First-principles data

Q: What does r2SCAN give for Cd4Zn3S4Se3 [R3m, No. 160]?
A: The a-axis length is 4.079 Å and the unit-cell parameter c is 70.57 Å.